Crystal	Symmetry	Case	Method	Computed band gap [eV]
Li2SrSnSe4	I-42m	(100) surface, 3.5 Å film	HSE06	2.80
tetragonal ScRu₂P₂	I4/mmm	-	r2SCAN+SOC	0.00